Computed values

[r2SCAN+rVV10] adsorbed Pb monomer on clean NiSi(010) (Miller indices referred to the Pnma cell with shortest edge b) (remark: this method missed its lab check on barriers; probably depends on the cell's size; the thin slab distorts; the surface is metastable, as it has a lower form): ΔE_hop, second easiest direction = 0.676 eV
[binary-encounter-Bethe (BEB) theory on Hartree-Fock orbitals with an ωB97M-V threshold] gaseous HfF, name: hafnium monofluoride (remark: not checked against measurements; its ionization threshold is unsure): total electron-impact ionization cross section at 8 eV = 0.377 Å², total electron-impact ionization cross section at 10 eV = 1.57 Å², total electron-impact ionization cross section at 12 eV = 2.57 Å²
[DFT (r2SCAN)] zinc-blende GaAs (space group F-43m), As on Ga's site next to Cu on Ga's site, in its lowest form at each charge: lowest eigenvalue of the elastic dipole tensor in charge state 0 (positive for lattice expansion) = -0.8 eV, middle principal value of the elastic dipole tensor Pij at q = 0 (positive = expands the crystal) = -0.7 eV, maximum eigenvalue of the elastic dipole tensor Pij for q = 0 (positive = expansive) = -0.5 eV
[PBEsol ΔSCF on r2SCAN geometries] diamond-cubic Ge (space group Fd-3m), Bi on Ge's site next to N on Ge's site, at the measured lattice, charge 0, atom: N with 3 Ge at 1.95 to 1.96 Å, part of the defect (remark: such values missed their lab check; one k-point can split like atoms by about 0.3 eV; less sure, as charge may have moved towards the hole): N 1s core-level binding energy shift relative to substitutional N on the Ge site in charge state -1 = 0.25 eV
[r2SCAN ΔSCF] amorphous 1:2:1 indium-gallium-zinc oxide, In atom (neighbours O at 2.04, 2.12, 2.15, 2.17 and 2.19 Å; nearest metal Ga at 3.06 Å), sample 8, generated by quenching, no defect introduced (remark: not checked against measurements; a learned potential made the glass): In 3d core-level shift (CLS) from the mean In binding energy in the pristine film = 0.40 eV
[LAK on r2SCAN geometries] amorphous 3:1:1 indium-gallium-zinc oxide, In atom (neighbours O at 2.10, 2.19, 2.21 and 2.24 Å; H at 1.74 Å; nearest metal In at 3.33 Å; 1.74 Å from the defect) at an O vacancy holding two H (charge 0; as two H on metals; the missing O was bonded to 1 In and 2 Ga; nearest metals Ga at 2.0 Å, Ga at 2.2 Å, In at 2.7 Å, In at 3.4 Å and In at 3.6 Å) (remark: such values missed their lab check, which had only other elements; a learned potential made the glass): ¹¹⁵In nuclear quadrupole coupling constant (C_Q) = -228 MHz, quadrupolar asymmetry parameter ηQ = 0.83
[RPBE] MoSi₂ (space group I4/mmm, tetragonal), Si vacancy (VSi) (remark: the same calculation in r2SCAN missed its lab check on diffusion in compounds): migration barrier in the basal plane = 0.52 eV, migration barrier along c = 1.11 eV
[RPBE ΔSCF on r2SCAN+rVV10 geometries] uncovered (111) face of nickel, C atom (in C2H5S; bonded to 3 H and C) of reacted EtSH (split into C2H5S (on Ni) and H (on Ni)), adsorption density 1.20 nm⁻² (remark: not checked against measurements; other products may be lower; the hole is probably overscreened in this small cell): core-level C 1s binding-energy shift (relative to C bonded to 3 H and C in gaseous EtSH, after adding the adsorbate-free surface's work function) = -1.10 eV
[RPBE//rev-vdW-DF2] BH₂ adsorbed on a (101̄5) ruthenium surface already carrying 1.8 acetylacetonate groups per square nanometer, 1.69 nm² cell, acac: acetylacetonate (remark: the same calculation in rev-vdW-DF2 missed its lab check on clean surfaces): formation energy ΔEf with respect to gaseous BH₃ and H₂ = -2.28 eV
[RPBE + harmonic transition-state theory on rescaled rev-vdW-DF2 geometries and vibrations] F diffusion into the Mo(100) surface, 1.3 F nm⁻², initial state: lowest-energy site ≤ 2.15 Å deep, final state: lowest-energy site 2.15–4.3 Å deep (remark: not checked against measurements): log₁₀(k/s⁻¹) at 200 °C = 3.9, log₁₀(k/s⁻¹) at 300 °C = 5.3, log₁₀(k/s⁻¹) at 400 °C = 6.3
[ωB97M-V//ωB97X-D3(BJ)] intermediate in the gas-phase exchange of ligands between WH₃Cl₂ and AlH₃ to give WH₄Cl and AlH₂Cl, spin doublet, holding both the reactant bond and the product bond (remark: not checked against measurements; strong spin-orbit coupling is left out): enthalpy at 298 K with respect to the infinitely separated reactants = -145.8 kJ/mol
[DFT (r2SCAN)] interstitial H at the (100) twin boundary in monoclinic HfO2, most stable interstitial site, charge +1, one solute atom per 1.10 nm² (remark: not checked against measurements; no finite-size charge correction): segregation energy, E_seg, with the solute at an interstitial site in bulk HfO₂ as reference (negative for attraction) = -0.03 eV